Q: What does r²SCAN give for an O atom (bonded to 3 In and 1 Ga; 3.14 Å from the defect) at an O vacancy (charge 0; the missing O was bonded to 2 Ga and 1 Zn; nearest metals Ga at 1.4 Å, Ga at 1.6 Å, Zn at 2.2 Å, Ga at 3.3 Å and In at 3.3 Å) in low-density amorphous InGaZnO₄ (5.24 g/cm³) (remark: not checked against measurements; a learned potential made the glass; with the core hole its sign may differ)?
A: The initial-state O 1s core-level binding energy shift relative to the O average in the defect-free film is -0.12 eV and the defect-induced initial-state shift in the O 1s binding energy of the same atom is -0.12 eV.